Crystal; Space group; Theory; V/N [Å³ per atom]
ThTiO4; P2/c, No. 13; DFT (r2SCAN); 12.7